DFT results

Y₂NiRuZn in Imm2, orthorhombic, Mössbauer hyperfine parameters of 99Ru
functional: r2SCAN meta-GGA
Ru isomer shift δ (vs. Ru metal): 0.06 mm/s
Ru quadrupole coupling constant: -0.83 mm/s
principal EFG component V_zz at the Ru site: -10.7 ×10²¹ V/m²
electric field gradient asymmetry η at the ruthenium nucleus: 0.49

PbEuBr₄ in R-3m, rhombohedral
functional: r2SCAN+rVV10
magnetization: 0.39 T
spin polarization ratio at the Fermi level: 73 %

La₅RuIr₂ in Cm, monoclinic
functional: r2SCAN meta-GGA
imaginary part of the dielectric constant due to interband transitions at 0.5 eV: 52
imaginary part of the dielectric constant due to interband transitions at 0.75 eV: 40
imaginary part of the dielectric constant due to interband transitions at 1 eV: 30
imaginary part of the dielectric constant due to interband transitions at 1.25 eV: 25
imaginary part of the dielectric constant due to interband transitions at 1.5 eV: 23
imaginary part of the dielectric constant due to interband transitions at 2 eV: 20

Ca₃LaNi₂ in C2/m, monoclinic
functional: r2SCAN+rVV10
elastic tensor component C46: -6.3 GPa

Y₂AuGa in P4/mmm, tetragonal
functional: r2SCAN meta-GGA
atomic volume: 23.0 Å3/atom

ZrFe4P12 in Im-3
functional: r2SCAN meta-GGA
real part ε_1 of the complex permittivity for 633 nm light: 16
imaginary part of the dielectric function at 633 nm: 16

Ti₃V₂Al₃ in Immm, orthorhombic
functional: r2SCAN meta-GGA
occupation n_3d per Ti atom: 3.0
centroid of the occupied Ti 3d PDOS (E_F = 0): -1.55 eV
occupation n_3d per V atom: 3.9
centroid of the occupied V 3d PDOS (E_F = 0): -1.26 eV
occupation n_3p per Al atom: 2.5
centroid of the occupied Al 3p PDOS (E_F = 0): -2.79 eV

YSc₃Ag₄ in P4/mmm, tetragonal
functional: r2SCAN meta-GGA
product of resistivity and electron mean free path along the least favourable axis: 14.4 ×10⁻¹⁶ Ω m²